1. reaction (Cp)* → cyclo[CCHCHCHCH]* + H* on Al-terminated θ-CuAl2(001): r²SCAN+rVV10//rev-vdW-DF2 (remark: not checked against measurements) reaction energy with each species adsorbed separately -0.12 eV
2. reaction MoCp2* + O* → Mo(cyclo[CCHCHCHCH])(Cp)* + OH* on Mo(321): optB88-vdW//rev-vdW-DF2 (remark: the same calculation in rev-vdW-DF2 missed its lab check; the barrier may be far too high, as the path may not begin at the reactant's lowest pose) reaction barrier referenced to the separately adsorbed reactants 1.78 eV
3. amorphous form of InGaZnO4, O atom (bonded to 3 In and 1 Zn; 3.75 Å from the defect) at interstitial H (charge -1; as H on metal; nearest metals In at 1.8 Å, In at 2.0 Å, Ga at 2.7 Å, Zn at 2.7 Å and Zn at 3.0 Å): LAK on r²SCAN geometries (remark: such values missed their lab check; a learned potential made the glass; usually not the lowest form at this charge; includes a lasting rearrangement of the glass) ¹⁷O quadrupole coupling C_Q (eQV_zz/h) -1.68 MHz
4. 2H-MoSe2 (P6_3/mmc), P_Se center: r²SCAN+rVV10 number of unpaired electrons (q = 0) 1, number of unpaired electrons (q = -1) 0.0, local magnetic moment on the P atom in charge state 0, within its PAW sphere 0.10 Bohr magnetons
5. monoclinic HfO2 (P2_1/c), Na_Hf center, charge -2, spin 1/2, about C1 symmetry, nucleus: Hf with 7 O at 2.05 to 2.23 Å, 3.16 Å from the atom with the most spin: r²SCAN on HSE06 geometries (remark: this charge is never the stable one) Voronoi atomic spin population ρ -0.003 electrons
6. substitutional Si on the Hf site in the Ti3AlC(001)/m-HfO2(001)/Ti3AlC(001) metal–insulator–metal stack, 2.9 Å from the electrode's outer plane at interface 1, at a site bonded to 6 O, 7.5×10¹³ per cm²: DFT (r2SCAN) (remark: one site in one model) Bader electrons gained by the electrode from the defect 0.10, nearest-neighbor distance of the Si atom, to O 1.63 angstrom, atoms-in-molecules (AIM) net charge on the silicon atom 3.31 e
7. the aqueous cleavage of the Si-H bond of SiH(SiH3)2-H (a cluster model of silicon) by water (helped by F⁻), 3 further explicit waters, etchant at 1 mol/L, associative path: LC-ωPBE-D3(BJ)/SMD//B3LYP-D4 (remark: this method missed its lab check) ΔG‡(25 °C, largest rise from reactants or any earlier minimum) 114.7 kJ/mol, per-bond log10 TST rate (rate in s⁻¹) for 1 M etchant at T = 25 °C -7.3
8. Ni5Al3 (Cmmm), Ni-rich by 0.2 at.%, lattice parameter a smaller than b: r²SCAN + dilute-defect thermodynamics (remark: this method missed its lab check on diffusion in compounds; a lower path may exist) effective activation energy for divacancy-mediated diffusion along the c axis at 300 °C (formation + migration) 3.64 eV, effective diffusion activation energy, interstitial Al, c direction, 300 °C, including formation and migration contributions 5.86 eV
9. interstitial H in a non-crystalline In-Ga-Zn mixed oxide (In:Ga:Zn = 2:1:1 by moles of metal), charge state q = -1, hydroxyl with r(O–Zn) = 2.11 Å, r(O–In) = 2.22, 2.26 Å and r(H···O) = 2.04 Å to the next O: DFT (r2SCAN) (remark: a learned potential made the glass; this method's wavenumbers just missed their lab check) ν_O-H (harmonic) 3706 cm-1, length of the O–H bond 0.967 angstrom, Bader atomic charge of H 0.59 e
10. ZnF2(110) + 1 ZnF2 unit, reaction Zn(CH3)* + F* → ZnF(CH3)(g) at the added Zn atom (originally bonded to 5 F), 1.65 nm² slab cell: RPBE//r²SCAN+rVV10 (remark: not checked against measurements) E_des of the etch product 0.74 eV
11. rock salt MgO, H_i-H_i, charge -1, spin 1/2, about D2h symmetry, nucleus: Mg with 6 O at 2.05 to 2.12 Å, 3.88 Å from the atom with the most spin, mean of 4 alike: r²SCAN on HSE06 geometries (remark: this charge is never the stable one) ²⁵Mg quadrupolar coupling constant C_Q -1.94 MHz, Voronoi atomic spin population ρ 0.002 electrons
12. (31-44) twin grain boundary in WC-structure TaN: DFT (r2SCAN) (remark: not checked against measurements) bulk work of separation W_sep for the same planes as the GB 6.68 J/m^2
13. gaseous Ru(allyl), name: (allyl)ruthenium: CCSD(T)//ωB97X-D3(BJ) (remark: not checked against measurements; a ground state's spin is unsure; lacks the spin-orbit correction) AEA 0.48 eV
14. gaseous HfF4(C2H4), name: (ethylene)tetrafluorohafnium: ωB97X-D3(BJ) length of the shortest bond between central Hf and ligand F 1.903 angstrom, max. central atom-ligand distance d(Hf-F) 1.918 angstrom, distance between the central Hf atom and a coordinating C atom 2.943 angstrom, smallest C2H4-Hf-F angle 75 degrees, largest C2H4-Hf-F angle 177 degrees, minimum bond angle θ(F–Hf–F) 101 degrees
15. N_O in amorphous In-Ga-Zn-O (In:Ga:Zn = 1:2:1), O site, pre-defect nearest-neighbor distances 1.95 Å (Ga), 1.98 Å (Ga), 2.03 Å (Zn), 2.16 Å (In): DFT (r2SCAN) (remark: a learned potential made the glass; not checked against measurements, and a related check on crystals missed; a single hole may be bound too weakly; one site in one model) effective correlation energy U -0.55 eV
16. rock salt TiC (Fm-3m), interstitial B diffusion, path: the lowest for long-range travel: DFT-PBEsol (remark: not checked against measurements) migration barrier E_m 1.58 eV, migration volume (positive if pressure raises the barrier) 3.1 Å^3, biaxial strain sensitivity of the activation energy for migration, (001) plane, tension positive, signed minimum over orientations -196 meV/%, rate of change of the diffusion barrier with equibiaxial tensile strain in the (001) plane, highest value over orientations -25 meV/%, smallest signed change in migration barrier per unit tensile strain over all orientations, uniaxial stress along [100] -80 meV/%, highest change in migration barrier per unit tensile strain over all orientations, uniaxial stress along [100] 60 meV/%
17. one Ni atom on free-standing monolayer 1H-MoS2 with Nb in place of one Mo, where it lands, in a periodic sheet of 81 atoms: HSE06+rVV10 on r²SCAN+rVV10 geometries HOMO energy relative to the vacuum level on the atom's side -6.12 eV, ε_LUMO relative to E_vac on the atom's side -3.99 eV
18. clean GaP(001) with the (2×4) mixed-dimer reconstruction, reaction AsH3(g) → AsH2* + H* (dissociative adsorption; AsH2 goes to the Ga atom and H to the P atom) at the two atoms of one dimer (bare Ga and bare P), in-plane supercell area 2.36 nm²: transition-state theory on r²SCAN+rVV10 (remark: this method missed its lab check on barriers) base-10 logarithm of the per-site rate (s⁻¹, per free site) of barrier crossing from the gas at 1 Torr and 400 °C 0.8, base-10 logarithm of the per-site rate (s⁻¹, per free site) of barrier crossing from the gas at 1 Torr and 550 °C 1.2, base-10 logarithm of the per-site rate (s⁻¹, per free site) of barrier crossing from the gas at 1 Torr and 700 °C 1.5, log10 k (s⁻¹) for barrier crossing from the adsorbed state, 400 °C 7.1, log10 k (s⁻¹) for barrier crossing from the adsorbed state, 550 °C 8.1, log10 k (s⁻¹) for barrier crossing from the adsorbed state, 700 °C 8.9
19. CHCH2OH on the (0001) surface of ruthenium: optB88-vdW//rev-vdW-DF2 (remark: the same calculation in rev-vdW-DF2 missed its lab check) ΔE_f (vs. CH4(g), H2O(g), H2(g)) 1.59 eV
20. gaseous SeO, name: selenium monoxide: ωB97X-D3(BJ) Se–O distance 1.630 angstrom
21. SiOCH, modeled as methylated amorphous SiO2 with 2.8 Si-CH3 and 1.4 OH per nm², reaction Si(nBu)(OH)3 → C4H11O3Si* + H* (by O-H scission, opening one of the surface's Si-O bonds; Si(nBu)(OH)3 = butyltrihydroxysilane), in-plane cell area 1.45 nm²: r²SCAN+rVV10 (remark: not checked against measurements; one patch of a glass that a learned potential made; the slab may have a lower form) reaction energy from the separated reactants to the adsorbed products -1.52 eV
22. H adsorbed on clean W(110), coverage 28.3 nm⁻², 0.85 nm² slab cell: r²SCAN+rVV10 (remark: from a provisional projection) back-bond strength as mean ICOHP before modification, W–W bonds that stay intact at surface W bonding to 5 added H -2.60 eV, ⟨ICOHP⟩ of intact W–W backbonds, after modification, surface W with 5 added H -1.99 eV
23. Be/F co-substituted rutile TiO2 (1 Ti-site Be and 2 O-site F per 16 f.u.), lowest-energy arrangement identified, unstressed, P1, a ≤ b in the ideal rutile setting, single-domain constant-strain response at 0 K: DFT (LDA) (remark: the same calculation in r2SCAN+rVV10 missed its lab check; the rutile cell is partly reconstructed; the rutile cell can't hold a distortion that may lower it; undoped rutile TiO2 comes out much too soft) ⟨ε_s⟩ 110, static dielectric constant along a 86.4, static dielectric constant along b 107, static k value in the c direction 136
24. the gas-phase reaction Ru(EtCp)2 + H2O → Ru(EtCp)(OH) + EtCpH: ωB97M(2)//PBE0-D3(BJ) (remark: not checked against measurements; the saddle lies below the separated products; the barrier from the reactants' complex may be much higher) Δ‡H (one step, 298 K, from separated reactants) 212.2 kJ/mol
25. amorphous In-Ga-Zn oxide (In:Ga:Zn = 1:1:4), O atom (bonded to 1 In and 3 Zn; 3.77 Å from the defect) at interstitial H (charge +1; as a hydroxyl; nearest metals Zn at 2.5 Å, In at 2.6 Å, Ga at 2.7 Å, In at 2.8 Å and Zn at 2.9 Å): DFT (r2SCAN) (remark: not checked against measurements; a learned potential made the glass; without the cell's charged background, about 0.2 eV higher per unit of positive charge; with the core hole its sign may differ) initial-state O 1s core-level binding energy shift relative to the O average in the defect-free film -0.34 eV, initial-state ΔBE(O 1s) vs. the same atom without the defect -0.11 eV
26. H-terminated Si(111) with one H per top-layer Si atom, reaction Si-H* + Hf(NEtMe)4 → Si-Hf(NEtMe)3* + HNEtMe (ligand exchange on a hydrogen-ended surface), in-plane supercell area 1.15 nm²: RPBE//r²SCAN+rVV10 (remark: not checked against measurements; crowded by its periodic images) forward reaction barrier from the adsorbed state 0.97 eV, TS energy vs. separated reactants 1.57 eV, reverse barrier from the adsorbed products -0.14 eV
27. a-Si3N4 surface bearing 4.3 NH2 groups and 4.3 NH groups per nm², tetraisopropoxohafnium adsorbed on a full inhibitor layer of acetic acid (bound by AcOH + NH2* → C2H3O2* + NH3; 4.3 per nm²), less one molecule per cell,, in-plane cell area 1.16 nm²: transition-state theory on optB88-vdW//r²SCAN+rVV10 (remark: not checked against measurements; crowded by its periodic images; one patch of a glass that a learned potential made; the slab has a lower form; with estimated vibrations) Arrhenius activation energy E_a,des for desorption of the intact molecule, T = 250 °C 1.63 eV, log10 of the molecular desorption rate constant in s⁻¹ at 150 °C 3.9, log10 of the molecular desorption rate constant in s⁻¹ at 250 °C 7.6, log10 of the molecular desorption rate constant in s⁻¹ at 350 °C 10.1
28. Pca21-phase ZrO2 doped with 3.12% Gd and 3.12% Ga (cation-site basis) and containing 1.56% compensating O vacancies (O-site basis), zero stress, single Zr30GdGaO63 SQS, single domain, axis 1 ∥ long axis, axis 3 ∥ P (fluorite reference): DFT (LDA) (remark: not checked against measurements) piezoelectric modulus e33 -1.37 C/m², piezoelectric modulus e31 -0.09 C/m², piezoelectric modulus e32 -1.49 C/m², piezoelectric modulus e15 0.07 C/m², piezoelectric modulus e24 0.97 C/m²
29. polar orthorhombic Hf0.5Zr0.5O2 (space group Pca2_1) with 3.12% of the cations replaced by Gd and 1.56% of the anions replaced by F, zero external stress, single Zr16Hf15GdO63F SQS cell, concerted ferroelectric switching by O migration across the cation layers via Pbcm: r²SCAN+rVV10 (remark: this method missed its lab check; real films switch at far lower fields) E_c,int from the path's maximum slope, forward direction 15.2 MV/cm, E_c (intrinsic, max. path slope, backward) 15.1 MV/cm
30. the gas-phase dissociative electron attachment e⁻ + B(CF3)2 → B(CF3)⁻ + CF3: r²SCAN-D4//ωB97X-D3(BJ) (remark: not checked against measurements) 0 K thermochemical threshold energy 2.16 eV
31. cyclo[C(CH2CH3)CH2CH2CHCH] adsorbed on Si-terminated CoSi2(111): r²SCAN+rVV10//rev-vdW-DF2 (remark: the same calculation in rev-vdW-DF2 missed its lab check) E_f (vs. CH4(g), H2(g)) 6.12 eV
32. zinc blende GaSb, S_Sb center: r²SCAN+rVV10 number of unpaired electrons (q = +1) 0.0, number of unpaired electrons (q = 0) 1, local magnetic moment on the S atom in charge state 0, within its PAW sphere 0.09 Bohr magnetons